- Cd2SnGeO6 [R3, no. 146]: PBEsol (remark: without LO-TO splitting) top zone-centre optical mode 704 1/cm
- CuAu-ordered GaP0.5As0.5: PBE calculated smallest direct gap 1.117 eV; vs lab value: GaP0.5As0.5 (alloy, F-43m): smallest direct gap 2.04 eV (polycrystal, 1e+17 carriers per cm³, 300 K, electroreflectance)